DFT results

At the r2SCAN level, FeVO4 (Cc) shows a density of 4.58 g cm⁻³, a decomposition energy ΔE_d (compound minus competing phases) of 54 meV/atom and a cohesive energy E_c of 5.56 eV per atom. Experiment gives FeVO4 (P-1) a density of 3.68 g/cm³.